Computed values

[BEEF-vdW] TiAuAl (F-43m): average volume per atom = 19.2 A^3/atom
[r2SCAN] monoclinic SbTeSe4 (P2/m): DOS within ~0.4 eV of EF = 0.355 states/eV per atom, maximum phonon frequency at Γ (simulation cell) = 198.7 cm⁻¹
[PET-MAD-S 1.6 (machine-learned potential)] tetragonal AgY2Sc (P4/mmm) (remark: without LO-TO splitting): highest-frequency Γ mode without LO–TO splitting = 173 cm⁻¹
[PBEsol] cubic RuCu2Ag (F-43m): net spin moment = 0.34 μB per atom
[HSE06+D3(BJ)] rhombohedral CAl4Cl6O (R3m) (remark: doubtful): directional harmonic mean hole mass ⟨1/mh*⟩⁻¹ = 1.335 m0
[RPA@r²SCAN] GaB2As3 (P3m1): heat of formation = -0.05 eV/atom
[PBEsol] MgLaAgAu (R3m): min. optical phonon freq. at Γ (imag. as negative) = 79.78 cm⁻¹, 300 K lattice-scattering resistivity in the basal plane = 16.93 μΩ·cm, ρph(300 K) along c = 37.41 μΩ·cm, electron-phonon coupling constant λ = 0.436, electronic mean free path ℓ at 300 K = 6.084 nm
[PBEsol] tetragonal NbAg4 (I4/m), -2% isotropic strain within the (001) plane: DOS within ~0.2 eV of EF = 0.847 states/eV per atom, elastic strain energy = 5.209 meV per atom, avg. in-plane stress (+ = tension) = -3.051 GPa
[PBEsol] tetragonal Cu2CdI4 (P-42m) (remark: doubtful): mean electronic dielectric constant ε∞ = 5.928, n_avg (long-wavelength limit, mean over directions) = 2.435
[optB88-vdW] hexagonal Sc3CoAl3Ge2 (P-62m): average volume per atom = 17.0 A^3/atom
[PET-OMAD-S (machine-learned potential)] orthorhombic Ti2TaAu (Ama2): heat of formation = -0.32 eV/atom
[vdW-DF-cx] orthorhombic ZnSi (Pnma): average volume per atom = 16.3 A^3/atom
[HSE06] cubic ScCuZnAl (F-43m): bulk modulus K = 98 GPa
[HISS] tetragonal VRuNi2 (P4/mmm): average volume per atom = 11.4 A^3/atom
[HSE06] orthorhombic La2GaAl2Ge (Amm2): theoretical band-gap energy = 0.00 eV
[LDA] Ti2PdCoZn2In2 (P-4m2): average volume per atom = 14.7 A^3/atom
[PBEsol] tetragonal AgCu (P4/mmm): heat of formation = 0.10 eV/atom
[TASK] Mg5ZnS3Se3 (R3): electron effective mass = 0.34 m0
[r2SCAN] trigonal AlSiCN (P3m1) (remark: without LO-TO splitting): highest-frequency Γ mode without LO–TO splitting = 801 cm⁻¹
[N12] tetragonal ZrTiZn (I4mm) (remark: without LO-TO splitting): highest-frequency Γ mode without LO–TO splitting = 213 cm⁻¹
[optB88-vdW] orthorhombic ordered Ga0.25Al0.25In0.5Sb0.25As0.75 (Pmm2): heat of formation = -0.28 eV/atom
[LDA] monoclinic LiGaSTe (Cc) (remark: doubtful): directional harmonic mean hole mass ⟨1/mh*⟩⁻¹ = 0.456 m0
[r2SCAN] hexagonal MoN (molybdenum mononitride) (P6_3/mmc), +2.4% isotropic strain within the (10-10) plane: min. optical phonon freq. at Γ (imag. as negative) = 95.55 cm⁻¹
[optB88-vdW] HfTiB4 (Pmmm): DOS within ~0.2 eV of EF = 0.124 states/eV per atom